## Rb3SrCd2F9 in P-3m1
r2SCAN results
electron effective mass in the ab plane: 0.50 m0
electron mass parallel to the c-axis: 0.57 m0